Simulation summary

1. tetragonal NiAu2Zn in P4mm: HSE06 computed electronic band gap 0.00 eV